Calculated properties

Within HSE06 on r²SCAN geometries, an O atom (bonded to 2 Ga and 1 Zn; 2.46 Å from the defect) at an O vacancy holding one H (charge -1; as H on metal; the missing O was bonded to 1 Ga and 3 Zn; nearest metals Zn at 1.5 Å, Zn at 1.6 Å, Zn at 1.8 Å, Zn at 2.0 Å and Zn at 3.3 Å) in amorphous Ga-Zn oxide (Ga:Zn = 1:2) (remark: such values missed their lab check; a learned potential made the glass; metals trap two of the electrons, and in HSE06 such forms are almost never as stable as charge +1) is found to have an oxygen-17 quadrupolar coupling C_Q of -4.74 MHz.